First-principles data

formula, case, theory, remark, IP of the P+ surface [eV], E_vac − E_VBM at the negative polar surface [eV], χ (P⁺ surface) [eV], electron affinity χ of the negatively poled surface [eV], calculated electronic band gap (counting any surface states) [eV]
unsupported (011) nanosheet comprising 4 cationic layers of orthorhombic Pca21-HfO₂, "polar axis [001], no adsorbates", one-shot HSE06 on r²SCAN+rVV10 orbitals and geometries, not checked against measurements; it may have no barrier to the lower form; only metastable; the k-mesh can miss a band edge, 6.51, 7.19, 1.51, 2.19, 5.0